Formula & Space group & System & Theory & Remark & Result \\
\hline
bare wurtzite ZnO(10-10) & - & ordered monolayer of the thiol C8H18S (R-SH → RS* + H*, R = octyl, H* on a surface anion), 4.47 molecules/nm², 3 per cell & rev-vdW-DF2 & this kind of calculation missed its lab check; such changes were mostly too negative & work function change upon coating (vacuum level shift, no band bending) -0.69 eV \\
substitutional B on the Te site in freestanding 2H-MoTe₂ monolayer & - & - & HSE06 & such sites, shapes and spins missed their lab check & total magnetic moment (spin only) in charge state +1 0.0 μB; nearest-neighbour B–Mo distance in charge state +1 2.05 angstrom; Bader charge of B for the defect in charge state +1 -0.48 e; total magnetic moment (spin only) in charge state 0 1 μB; nearest-neighbour B–Mo distance in charge state 0 2.08 angstrom; Bader charge of B for the defect in charge state 0 -0.46 e \\
Mo₂Hf & Fd3̄m & - & r2SCAN + Boltzmann transport & this method missed its lab check & electron mean free path at 295 K, ρλ/ρ_ph 10.1 nm; current-weighted mean electron scattering length λ_mfp at 295 K 11.1 nm \\
dangling bond of N3≡Si• type near the Si₃N₄ interface with both polar faces of GaN & - & 5.1 Å into the amorphous Si3N4 from interface 2, the N face, (000-1), of GaN against Si3N4, total charge 0, reaction: among the atoms of Si-H + NH3, a step that breaks Si-H, Si-H and N-H and forms Si-H, Si-H and H-N & RPBE & one path at one site in one model; a more direct path may be much lower; not checked against measurements & energy of the activated complex (ref. charge-neutral passivated site alone and free NH₃) 3.33 eV \\
β-Si3N4(0001) with 6.0 NH2 and 6.0 NH per nm² & - & reaction N-H* + Si(nPr)Cl3 → N-Si(nPr)Cl2* + HCl (first ligand exchange), 1.50 nm² cell & RPBE//r2SCAN+rVV10 & r2SCAN+rVV10 missed its lab check on barriers & activation energy from the adsorbed state 0.72 eV; E_TS relative to separated reactants 0.97 eV \\
non-crystalline Ga-Zn oxide of metal composition Ga:Zn = 1:5 & - & Zn atom (bonded to 4 O; 2.30 Å from the defect) at interstitial H (charge +1; as a hydroxyl; nearest metals Zn at 2.3 Å, Zn at 2.4 Å, Zn at 2.5 Å, Zn at 2.7 Å and Zn at 3.0 Å) & LAK on r2SCAN geometries & such values missed their lab check; a learned potential made the glass & C_Q(⁶⁷Zn) -27.8 MHz \\
bare Mo(110) & - & N atom (in C2H6N; bonded to 2 C, and to 2 Mo of the surface) of the adsorbed product of the step Ta(NMe2)5 → Ta(NMe2)4* + NMe2*, coverage 0.89 per nm² & r2SCAN ΔSCF on r2SCAN+rVV10 geometries & not checked against measurements; the product may have lower forms & N 1s core-electron binding energy shift ΔCEBE relative to the mean over non-equivalent N atoms with 2 C and Ta as bonded neighbours in Ta(NMe2)5 vapour, after adding the work function of the surface without the adsorbate 0.38 eV; initial-state part of the N 1s shift (relative to N bonded to 2 C and Ta in gaseous Ta(NMe2)5, the mean over its unlike such atoms, after adding the adsorbate-free surface's work function) 2.47 eV; final-state (screening) part of the N 1s shift (relative to N bonded to 2 C and Ta in gaseous Ta(NMe2)5, the mean over its unlike such atoms, after adding the adsorbate-free surface's work function) -2.09 eV \\
P21/c monoclinic phase of ZrO₂ with Mg dopants at 3.12% of cation sites and charge-neutralizing O vacancies at 1.56% of sites & - & in-plane lattice fixed to the polar phase's (111) plane at 0% biaxial strain, most stable orientation of this phase, one Zr₃₁MgO₆₃ special quasirandom structure & PBEsol & not checked against measurements; the monoclinic phase is strongly distorted & short lattice constant of the pseudocubic cell 5.086 angstrom; intermediate pseudocubic lattice parameter 5.180 angstrom; maximum pseudocubic lattice parameter 5.377 angstrom \\
sphalerite-structure Ga₀.₇₅Sc₀.₂₅N:Lu (12.5 at.% of cations) & - & fully relaxed, single Ga₃₀Sc₁₂Lu₆N₄₈ SQS & r2SCAN+rVV10 & - & average volume per cation 25.27 Å3 \\
gas-phase reaction [ScCl3]2 → 2 ScCl3 & - & - & PBE0-D3(BJ) & not checked against measurements & dissociation enthalpy at 298 K 197.0 kJ mol⁻¹; ΔS(298 K, 1 bar) for the reaction 172 J/(mol K) \\
hcp-Ru STGB (101̄1)[12̄10] with Ag solute & - & solute coverage of one atom per 0.66 nm² & RPBE & only its sign in r2SCAN was checked against measurements & Rice-Wang change in work of separation per solute atom, solute at its most stable site on either fracture surface (negative if embrittling) -1.95 eV \\
bulk crystalline NiCl₂ & R-3m & etch reaction NiCl2(s) + 2 pyridine(g) → NiCl2(py)2(g) (py = pyridine) & r2SCAN+rVV10 & a structure isn't fully relaxed; another spin state is close in energy & overall ΔE per removed atom -0.11 eV \\
one W atom on free-standing monolayer 1H-TaS2 with O in place of one S of the upper face & - & where it lands from below & rev-vdW-DF2 & - & Bader effective charge of W, positive for electron loss 0.91 e; Hirshfeld-partitioned spin magnetization on W 0.00 μB; total spin magnetic moment 0 μB; shortest W–S distance d_min 2.27 angstrom; shortest W–Ta distance d_min 2.48 angstrom \\
bare copper(111) & - & reaction [C5H4N]* + HfCp(NMe2)3 → NMe2* + [C5H4N]Hf(C5H5)(NMe2)2* (HfCp(NMe2)3 = (cyclopentadienyl)tris(dimethylamido)hafnium) at a full inhibitor layer of pyridine (bound by pyridine → C5H4N* + ½ H2; 4.7 per nm²), less one molecule per cell,, in-plane cell area 1.48 nm², pressure of the gas 10 Pa & transition-state theory on r2SCAN+rVV10 & not checked against measurements; a surface atom is drawn up, over an unknown barrier; from a constrained structure, not a true saddle; with estimated vibrations & log10(A / s⁻¹) for the reaction from the adsorbed state at 250 °C 12.7; lg(k/s⁻¹) for the reaction starting from the adsorbed state, 250 °C -20.1 \\
isolated neutral Si–Fe diatomic system & - & lowest-energy state found, zero impact parameter, as a function of c.m. collision energy & scalar-relativistic Hartree-Fock & not checked against measurements & internuclear separation at closest approach for E = 1000 eV 0.451 angstrom; internuclear separation at closest approach for E = 3000 eV 0.2976 angstrom \\
gas-phase reaction AlMe2(SH) → AlMe2 + SH & - & - & PBE0-D3(BJ) & - & interatomic distance from aluminum to the sulfur atom of the leaving ligand in the reactant 2.196 angstrom; sum of Wiberg-Mayer bond orders to the leaving ligand 1.06; k_rel (relaxed force constant) of the bond undergoing dissociation 208 N/m; total Bader charge of the departing ligand in the reactant complex -0.79 e; vertical bond dissociation energy, electronic energy only 413 kJ mol⁻¹ \\
a 5-atom Ru cluster on bare α-Al2O3(0001) & - & lowest flat-lying form & r2SCAN+rVV10 & the flat form isn't level & min. d(Ru–Ru), intracluster 2.30 angstrom; nearest-neighbour distance to surface O 2.03 angstrom; sum of the Bader charges of the cluster atoms -0.21 e; cluster-projected net spin moment, Hirshfeld scheme 4.0 μB; binding energy of the cluster to the surface, relative to the free cluster in the same frozen geometry (positive if bound) 7.00 eV \\
SiGe:Al (F-43m, [Al] = 1.5×10²¹ cm⁻³, 6.25% of the Ge sublattice) & - & periodically doped ordered alloy, neutral impurities, r2SCAN cell parameters from before doping, excluding SOC & r2SCAN & not checked against measurements & depth of the Fermi level below the VBM (pristine host, same hole density, compensating jellium) 0.448 eV \\
bare RuAl(110) & - & surface Ru atom (bonded to 6 Al and 4 Ru, and to C of the adsorbate; 0.1 Å above the adsorbate-free surface's top heavy atom; one of 2 alike) beside intact adsorbed CF2, coverage 1.00 per nm² & RPBE ΔSCF on r2SCAN+rVV10 geometries & its lab check passed, but had no case like this; its calibration, in a metal, may not carry over; at best metastable, as a reacted form is lower & Fermi-referenced Ru 3d5/2 XPS binding energy calibrated to a single measured peak 278.95 eV \\
fcc Ir(111)/Ir(111) interface with 6.9 × 10¹⁴ O atoms/cm² between the two sides & - & stack order bottom → top, close-packed atomic rows parallel, both electrodes aligned & PBEsol + spin-orbit coupling + Landauer transport & the same calculation in r2SCAN missed its lab check on sharp joins of pure metals; an idealized interface & specific resistance (resistance × area) 0.372 fΩ m²; average electron reflection coefficient 40.2 %; specific Landauer conductance (per unit area) 1.082 ×10¹⁵ S/m² \\
gas-phase reaction FeCp2 + HF → FeCpF + CpH & - & - & r2SCAN-D4//PBE0-D3(BJ) & not checked against measurements; the program warned about an electronic state; the products need a change of spin; the barrier from the reactants' complex may be much higher & one-step enthalpic barrier at 298 K, measured from the isolated reactants 149.0 kJ mol⁻¹ \\
AlN & - & Zn_Al-O_N complex, lowest-energy configuration for each charge state & DD-r2SCAN & not checked against measurements & algebraically smallest eigenvalue of P_ij, the elastic dipole tensor, in the 0 charge state (positive if the crystal expands) 3.1 eV; second-largest principal component of the elastic dipole tensor for charge state 0 (positive if the defect expands the lattice) 3.3 eV; maximum eigenvalue of the elastic dipole tensor P_ij for q = 0 (positive = expansive) 4.2 eV \\
the gas-phase dissociation GaBr3(C2H4) → GaBr2(C2H4) + Br & - & - & PBE0-D3(BJ)//ωB97X-D3(BJ) & not checked against measurements & BDE(0 K) 3.39 eV \\
clean TiN(100) surface & - & MoF6 adsorbed on a full inhibitor layer of acetic acid (bound by AcOH → C2H3O2* + ½ H2; 5.6 per nm²), less one molecule per cell,, 1.78 nm² supercell & r2SCAN+rVV10 & not checked against measurements & molecular E_ads, negative for exothermic adsorption -3.95 eV \\
C & Fd3̄m & Hᵢ defect, lowest-energy structure on the migration pathway & r2SCAN & this method missed its lab check & algebraically smallest eigenvalue of P_ij, the elastic dipole tensor, in the -1 charge state with E_F at the valence-band edge (positive if the crystal expands) 2.3 eV; intermediate principal component of the defect elastic dipole in charge state -1, Fermi energy at the valence-band maximum, positive for a defect that expands the host 2.3 eV; P_1 in the -1 charge state for E_F = E_v (elastic dipole principal values ordered P_1 ≥ P_2 ≥ P_3, positive for dilatation of the crystal) 41.6 eV \\
the reaction (CH3)3CN* → CH3C(CH3)N* + CH3* on Si-terminated hexagonal MoSi2(10-11) & - & - & rev-vdW-DF2 & not checked against measurements & ΔE_rxn (species adsorbed separately) -0.22 eV \\
the aqueous cleavage of the Sb-O bond of Sb(OH)2-OSb(OH)2 (a cluster model of the native oxide of a III-V compound of Sb) by HCl & - & 3 further explicit waters, etchant at 1 mol/L, its parts already together, associative path & ωB97M-V/C-PCM//B3LYP-D4 & this method missed its lab check; in ωB97M-V/SMD it lies below a neighboring minimum, so is no barrier from that side & first transition-state free energy with respect to infinitely separated reactants (antimony–chlorine bond formation and hydrogen transfer, 25 °C) 3.4 kJ mol⁻¹ \\
aqueous conversion of [Hf(C2H2O3)(OH)2(H2O)3] (pentagonal bipyramidal, singlet, ligand bound by 1 alcohol O and 1 carboxyl O) to [Hf(C2H3O3)(OH)3(H2O)] (octahedral, singlet, ligand bound by 1 alcohol OH and 1 carboxyl O, protonated at coordinated alcohol O) & - & balanced by liquid water; ligand, in any protonation state: glycolate & ωB97M-V/SMD//B3LYP-D4 with 12 explicit outer waters and a learned potential's vibrations & not checked against measurements; unsure by about 10 kJ/mol & Gibbs energy change under standard-state conditions at 25 °C 2.0 kJ mol⁻¹ \\
interstitial hydrogen near the HfO₂/Si(001) heterointerface & - & 3.7 Å into Si from interface 1, upper Si(001)/HfO₂ interface, 2 Si bonds at q = +1, 1 Si bonds at q = -1 & HSE06 & one site in one model; a metastable level; its depth differs with its charge; this method missed its lab check; includes rebonding & ε_vert(-1→0) − E_V(Si) 0.42 eV; lattice relaxation energy following the vertical -1 → 0 transition 0.38 eV; ΔQ (0/-1) 6.9 amu^½ Å \\
the gas-phase dissociative electron attachment e⁻ + SiClBrI2 → SiBrI2 + Cl⁻ & - & - & B2GP-PLYP-D3(BJ)//ωB97X-D3(BJ) & not checked against measurements & 0 K thermochemical limit for the reaction 0.77 eV \\
the gas-phase dissociative ionization e⁻ + SnCl4(NCMe) → SnCl3(NCMe) + Cl⁺ + 2 e⁻ & - & NCMe: acetonitrile & r2SCAN-D4//ωB97X-D3(BJ) & not checked against measurements & 0 K thermochemical limit for the reaction 16.40 eV \\
an isolated pair of neutral Li and C atoms & - & lowest electronic state found, relative to the separate atoms & scalar-relativistic Hartree-Fock & not checked against measurements & V(r = 0.25 Å) 345.1 eV; V(r = 0.3 Å) 233.5 eV; V(r = 0.35 Å) 162.3 eV; V(r = 0.4 Å) 115.5 eV; V(r = 0.45 Å) 84.29 eV; V(r = 0.5 Å) 63.03 eV \\